DFT results

Formula & Space group & System & Theory & Remark & Electron band mass [m0] \\
\hline
Al₂Br₂I₄Sn & P1, triclinic & - & SOGGA11 & doubtful & 2.56 \\
Hf2Sn2PtSe10 & Cm & - & rVV10 & doubtful & 1.14 \\
rhombohedral CaO₄U & - & - & DFT-PBEsol & doubtful & 4.17 \\
AsI₆Li₂Tl & R3̄, rhombohedral & - & DFT-HSE06 & - & 0.53 \\
CaO₅V₂ & Cmcm, orthorhombic & - & DFT-HSE06 & - & 2.96 \\
K₂PtSb₂ & Cmcm, orthorhombic & - & DFT-PBEsol & - & 0.15 \\
As₄CoP₄Rh₃ & P1, triclinic & - & optPBE-vdW & doubtful & 1.04 \\
K2Sb2STeSe2 & P1 & - & DFT-r2SCAN & - & 0.32 \\
MgAl2Se4 & R-3m & sheet, 1 layer & r2SCAN+D4 & - & 0.19 \\
AgNCO & P21/m & - & GAM & - & 1.46 \\
Br₃PbTl & Cmcm, orthorhombic & - & DFT-r2SCAN & - & 0.45 \\
BaKSb & F4̄3m, cubic & - & MGGAC & - & 1.13 \\
Ag₃K₂LiO₈V₂ & P4̄, tetragonal & - & PBEsol+U & - & 0.88 \\
CdCu₂GeS₄ & I4̄2m, tetragonal & - & SCAN+rVV10 & - & 0.12 \\
Al₃Ga₂N₅ & C2/m, monoclinic & - & r2SCAN+D3(BJ)-ATM & doubtful & 0.37 \\
Co₄P₄Se₃Te & Pc, monoclinic & - & DFT-r2SCAN & - & 1.40 \\
AsBa₂SbZn & P2₁/m, monoclinic & - & DFT-PBEsol & doubtful: the gap is so narrow that the bands may be inverted & 0.25 \\
Bi₃ScSe₆ & P2₁/m, monoclinic & - & DFT-r2SCAN & - & 0.37 \\
Ga₂InSe₂Te & Cm, monoclinic & - & HSE12s & - & 0.14 \\
Br₅K₂Li₃ & C2/m, monoclinic & - & DFT-PBEsol & - & 0.35 \\
AlPt₂SbTi₂ & I4̄2d, tetragonal & - & DFT-r2SCAN & doubtful & 0.62 \\
AlGaS2Se & Cc & - & DFT-r2SCAN & doubtful & 0.49 \\
HfSe₄Te & C2/m, monoclinic & 2D slab, layer count 1 & rVV10 & doubtful & 0.16 \\
ZrSnSe4 & P21/m & - & r2SCAN+rVV10 & doubtful & 0.80 \\
CdCu₂Ga₂S₆Zn & P1, triclinic & - & DFT (LDA) & - & 0.09 \\
BaFeO₆Te & P312, trigonal & - & DFT-r2SCAN & doubtful & 1.64 \\
SSeSnZn & R3m, rhombohedral & 2D slab, layer count 1 & rSCAN & doubtful & 0.59 \\
SeSn & P2₁/m, monoclinic & - & DFT-r2SCAN & - & 0.19 \\
BrH₃O & R3m, rhombohedral & 2D slab, layer count 1 & r2SCAN+rVV10 & - & 0.52 \\
PbSnTe₂ & Amm2, orthorhombic & - & rev-vdW-DF2 & doubtful: the gap is so narrow that the bands may be inverted & 0.17 \\
Cl₆KLiPd & P312, trigonal & - & DFT (LDA) & doubtful & 5.74 \\
HgK₂SeTe & P2₁/m, monoclinic & - & DFT (LDA) & - & 0.16 \\